Computed values

Compound & Space group & Case & Theory & Lowest optical phonon at the zone centre (negative if imaginary) [cm⁻¹] \\
\hline
Sr2InSi & Amm2 & - & HSEsol & 86.90 \\
LaPtBiO6 & P312 & - & DFT (PBEsol) & 91.32 \\
BaZn2GeGa & I4mm & - & SevenNet-0 (machine-learned potential) & 39.15 \\
K2CuIrH6 & P-3m1 & +1% biaxial strain in the (0001) plane, other dimensions held & HSE06 hybrid DFT & -36.13 \\
NaSbSe2 & R-3m & - & PET-OMat-S (machine-learned potential) & 60.78 \\
PN2F5 & Immm & - & HSE06+D3(BJ) & -397.1 \\
LuHfSbO6 & P312 & - & SevenNet-0+D3(BJ) (machine-learned potential) & 87.80 \\
ordered MgS0.8Te0.2 & I-4m2 & - & DFT (PBEsol) & 47.45 \\